PET-OMAD-S (machine-learned potential) run on Al3PAsSb in Cm finished: bulk modulus = 65 GPa
PBEsol run on Ba4SeS2Te in Pmmm, +0.5% uniaxial strain along [001] finished: lowest optical phonon at the zone centre (negative if imaginary) = 40.23 cm⁻¹, mean electronic relative permittivity = 5.475, long-wavelength refractive index (mean over directions) = 2.340